With DFT-r2SCAN, we obtain for monoclinic Sr$_3$La$_2$Sb$_4$ (space group P2$_1$/c) a density ρ of 5.39 g cm⁻³, an E$_{compound}$ − E$_{competing}$ phases of 33 meV per atom and a cohesive energy of 3.97 eV per atom.

Calculations on orthorhombic MgTiTa$_2$N$_4$ (space group Pmma) with DFT-r2SCAN yield an E$_f$ of -1.54 eV per atom.

With r2SCAN+rVV10, we obtain for orthorhombic BaHgSnTe$_4$ (space group Ama2) a net spin moment of 0.00 μB per atom.

With HSE06+D3, we obtain for CoThCl6 (space group Pnna) a net spin moment of 0.00 μB per atom.

With r2SCAN+rVV10, we obtain for tetragonal Sr$_5$P$_2$O$_2$ (space group P4$_2$/mbc) a mean atomic volume of 24.1 Å³ per atom.

With DFT-r2SCAN, we obtain for tetragonal Ba$_2$Ru$_2$ZnSb$_4$ (space group P4/nmm) a net spin moment of 0.00 μB per atom.

Calculations on triclinic MgReO$_3$ (space group P-1) (spin-unpolarized) with r2SCAN+U yield a computed E$_g$ of 0.09 eV.

Calculations on tetragonal TiAu$_2$ (space group I4/mmm) with DFT-r2SCAN yield an E$_f$ of -0.48 eV per atom.

Calculations on Cs4Na2Cu4CoAlF24 (space group P1) with r2SCAN+U yield a bulk elastic modulus of 44 GPa.

With r2SCAN+U, we obtain for FeAlCr2O6 (space group R3) a modulus of rigidity (G) of 124 GPa and a Young's modulus E of 316 GPa.

Calculations on orthorhombic HfZr$_2$Ta$_2$Al$_2$Si (space group Cmcm) with DFT-r2SCAN yield a modulus of rigidity (G) of 93 GPa and a Young's modulus E of 231 GPa.

With DFT-r2SCAN, we obtain for tetragonal Ti$_3$Pt$_4$Sb$_4$ (space group I-42m) a mean atomic volume of 21.4 Å³ per atom.

With r2SCAN+rVV10, we obtain for Mg₄InPSe₄ (space group Pmc2₁) a mean atomic volume of 26.0 Å³ per atom.

With DFT-r2SCAN, we obtain for tetragonal La$_8$CoFe$_3$Ti$_4$Si$_4$N$_{12}$ (space group P-42m) an E$_f$ of -1.35 eV per atom.

With DFT-r2SCAN, we obtain for BaSc2ZrO6 (space group C2/m) a modulus of rigidity (G) of 46 GPa and a Young's modulus E of 118 GPa.

With DFT-HSE06, we obtain for monoclinic AsSe$_2$ (space group C2) a computed E$_g$ of 1.63 eV.

Calculations on tetragonal Al$_2$BiSb (space group P-4m2) with r2SCAN+rVV10 yield a mean atomic volume of 30.5 Å³ per atom.

With r2SCAN+rVV10, we obtain for BiMg2Se3F (space group P4/mmm) a density ρ of 5.33 g cm⁻³, an E$_{compound}$ − E$_{competing}$ phases of 176 meV per atom and a cohesive energy of 3.61 eV per atom.

With r2SCAN+rVV10, we obtain for triclinic HgGaTeI$_3$ (space group P1) an E$_f$ of -0.37 eV per atom.

With r2SCAN+U, we obtain for PrEuTiO4 (space group P-1) (remark: 4f moments left out) a net spin moment of 0.00 μB per atom.

Calculations on orthorhombic Mn$_3$Co$_2$Ge$_5$ (space group Cmmm) with DFT-r2SCAN yield an E$_f$ of -0.08 eV per atom.

With r2SCAN+U, we obtain for Sr2LaMn2FeO9 (space group P-3c1) a net spin moment of 0.00 μB per atom.

Calculations on hexagonal TiCrC$_2$ (space group P6$_3$/mmc) with DFT-r2SCAN yield a modulus of rigidity (G) of 191.5 GPa and a Young's modulus E of 461 GPa.

Calculations on MgSc2WTe6 (space group P21/m) with r2SCAN+rVV10 yield a density ρ of 6.32 g cm⁻³, an E$_{compound}$ − E$_{competing}$ phases of 148 meV per atom, a cohesive energy of 4.18 eV per atom and a density of states at the Fermi level of 0.10 per eV per atom.

Calculations on hexagonal MoN$_2$ (molybdenum dinitride) (space group P6$_3$/mmc) with DFT-r2SCAN yield a mean atomic volume of 9.4 Å³ per atom.

With r2SCAN+rVV10, we obtain for a (1 0 0) slab of tetragonal Cs$_4$SnTe$_4$ (space group I-42m) a surface energy of 0.10 J m⁻².

With rev-vdW-DF2, we obtain for MgGeAs2 (space group I-42d) an E$_f$ of -0.28 eV per atom.

Calculations on triclinic SiS$_3$ (space group P1) (spin-unpolarized) with r2SCAN+rVV10 yield an E$_f$ of -0.55 eV per atom.

With DFT-r2SCAN, we obtain for tetragonal CaScGaH$_2$ (space group I4mm) a mean atomic volume of 14.9 Å³ per atom.

With r2SCAN+rVV10, we obtain for LiGaSn7 (space group P-43m) a net spin moment of 0.00 μB per atom.

Calculations on rhombohedral Mn$_4$Rh$_3$Pt (space group R-3m) with DFT-r2SCAN yield a mean atomic volume of 14.3 Å³ per atom.

With DFT-r2SCAN, we obtain for the (211) surface of GdSc4Fe5 (space group P4/m) an electron work function of 3.47 eV.